Computed values

compound & system & method & remark & energy of the segregated solute minus that of the solute on a substitutional site in bulk Mo [eV] \\
\hline
bcc Mo Σ3 (111)[11̄0] symmetric tilt grain boundary containing Mg solute & solute at the Mo site with the most free volume, 1 atom per 0.69 nm² & r²SCAN & this method missed its lab check & -0.64 \\